Calculated properties

crystal, system, method, remark, "O 1s binding energy shift in the initial-state approximation, relative to the O mean in the pristine film [eV]", defect-induced initial-state shift in the O 1s binding energy of the same atom [eV]
"amorphous multicomponent oxide with In, Ga and Zn cations in a mole ratio of 4:2:3", "O atom (bonded to 1 In and 2 Ga; 2.46 Å from the defect) at an O vacancy (charge +2; the missing O was bonded to 1 Ga and 2 Zn; nearest metals Zn at 2.0 Å, Ga at 2.1 Å, Zn at 2.3 Å, In at 3.5 Å and Ga at 3.6 Å)", DFT (r2SCAN), "not checked against measurements; a learned potential made the glass; without the cell's charged background, about 0.2 eV higher per unit of positive charge; with the core hole its sign may differ", 0.32, 0.50